DFT results

* CaO3Si-walstromite, Pb replacing Si (site 2 of 3), 1 out of 6: LAK (remark: doubtful: it includes the strain energy of another functional's geometry) ΔE_sub 8.05 eV
* ClSbSe, S replacing Se in a sheet, 1 out of 10: GGA-PBEsol ΔE_sub -0.10 eV
* TiS (space group P-6m2), Mn substituting for Ti, 1 in 18: SOGGA (remark: doubtful: it includes the strain energy of another functional's geometry) ΔE_sub 2.69 eV
* NbSe6Te2W3 (space group P3m1, no. 156), Bi replacing Te (site 1 of 2), 1 out of 6: HSE (remark: doubtful: it includes the strain energy of another functional's geometry) ΔE_sub 1.85 eV